DFT results

Calculations on the gas-phase reaction of dicarbonyl(cyclopentadienyl)ethylruthenium with HBr to form Ru(C2H5)Br(CO)2 and cyclopentadiene with r2SCAN-D4//ωB97X-D3(BJ) (remark: the same calculation in ωB97M-V missed its lab check on activation energies) yield an enthalpy of the singlet transition state relative to the separated reactants at 298 K of 97.4 kJ/mol.
Calculations on the homogeneous gas-phase protolytic reaction between SiH(CH3)3 and CH3SH producing Si(CH3)3(SCH3) and H2 with PBE0-D3(BJ)//ωB97X-D3(BJ) (remark: the same calculation in ωB97M-V missed its lab check on activation energies) yield an enthalpy of the singlet transition state relative to the separated reactants at 298 K of 163.3 kJ/mol.
Calculations on the gas-phase abstraction Mo((CH3)3CN)2(N(CH3)2)2 + CH3 → Mo(CH3C(CH2)(CH3)N)((CH3)3CN)(N(CH3)2)2 + CH4 with PW6B95-D3(BJ)//ωB97X-D3(BJ) (remark: the same calculation in ωB97M-V missed its lab check on activation energies) yield a 298 K activation enthalpy for the doublet channel measured from the separated-reactant asymptote of 38.7 kJ/mol.
With PW6B95-D3(BJ)//ωB97X-D3(BJ), we obtain for the gas-phase ligand exchange Cu(dmap)2 + BCl3 → Cu(dmap)Cl + BCl2OCH(CH2N(CH3)2)(CH3) (dmap: 1-dimethylamino-2-propoxide) (remark: not checked against measurements; the saddle lies below the separated products) a 298 K activation enthalpy for the doublet channel measured from the separated-reactant asymptote of -142.6 kJ/mol.